First-principles data

| Crystal | Space group | Method | Calculated minimum direct band gap with spin-orbit coupling [eV] |
|---|---|---|---|
| Cu2P8Se3I2 | Pbcm | r2SCAN+rVV10 | 1.37 |
| cesium silver gold arsenide (Cs4AgAuAs2) | C2/m | r2SCAN+rVV10 | 1.13 |
| GaCdICl4 | C2/m | r2SCAN+rVV10 | 2.63 |
| sodium magnesium zirconium telluride (Na2MgZr2Te6) | C2/m | r2SCAN+rVV10 | 0.64 |
| Cs2SeHI | P21/m | r2SCAN+rVV10 | 3.38 |
| Zn2HgTeO6 | C2/c | r2SCAN | 1.04 |
| cesium lead aluminum chloride (CsPb2AlCl8) | P-1 | r2SCAN+rVV10 | 3.56 |
| BiSr6Sb2P | P21/c | r2SCAN+rVV10 | 0.89 |
| ZnLuRbTe2S | Cmcm | r2SCAN+rVV10 | 1.41 |
| RhTeI | P21/m | r2SCAN+rVV10 | 0.75 |
| cesium diiodobromide | Pnma | r2SCAN+rVV10 | 2.00 |
| TlIBr2 | R-3m | r2SCAN+rVV10 | 1.91 |
| Ba4SiI4 | C2/m | r2SCAN+rVV10 | 0.50 |
| ordered Na0.5Li0.5TlCl2 | Imma | r2SCAN+rVV10 | 3.35 |
| lithium magnesium uranium sulfide (Li2Mg2US6) | C2/m | r2SCAN | 0.89 |
| alpha-platinum tetraiodide | - | r2SCAN+rVV10 | 0.72 |